First-principles data

With r²SCAN+rVV10, we obtain for the band of the O-H stretch of hydrogen-bonded OH bonded to Si (the higher in wavenumber of 2 such; one mode per cell) at the reacting site before the step In-O-H* + HfCl4 → In-O-HfCl3* + HCl (earlier: InMe3 binds at O-H and loses Me as CH4, then H2O replaces the grafted group's Me with OH, releasing CH4 (twice)) on α-cristobalite SiO2(101) with 4.9 single silanols per nm² (1.6 nm² cell) (remark: not checked against measurements) an infrared intensity I⊥ (per cell, field perpendicular to the surface plane) of 300 km/mol.